First-principles data

Within r2SCAN-D4//PBE0-D3(BJ), the gas-phase reaction Sn(hmds)2 + NH3 → Sn(NH2)(hmds) + SiMe3(NHSiMe3) (hmds: bis(trimethylsilyl)amido) (remark: not checked against measurements) is found to have a ΔrH(298 K) of -2.5 kJ/mol. Within r2SCAN+rVV10//PBE0-D3(BJ), the gas-phase reaction Al(CH3)Br2 → AlBr2 + CH3 (remark: not checked against measurements) is found to have a heat of reaction, ΔH, at 298 K of 316.3 kJ/mol. the gas-phase silylation Ru(CH3)Cp(CO)2 + SiH4 → Ru(SiH3)Cp(CO)2 + CH4 was studied in ωB97M-V//ωB97X-D3(BJ) (remark: not checked against measurements), where its reaction enthalpy ΔH_r (298 K) equals -129.3 kJ/mol, its reaction Gibbs energy Δ_rG at 100 °C and 1 bar equals -127.6 kJ/mol, its reaction Gibbs energy Δ_rG at 200 °C and 1 bar equals -126.9 kJ/mol, its reaction Gibbs energy Δ_rG at 300 °C and 1 bar equals -126.2 kJ/mol and its reaction Gibbs energy Δ_rG at 400 °C and 1 bar equals -125.4 kJ/mol. Within ωB97M(2)//PBE0-D3(BJ), the gas-phase reaction SiH3(nBu) → SiH2 + butane is found to have a ΔrH(298 K) of 222.6 kJ/mol.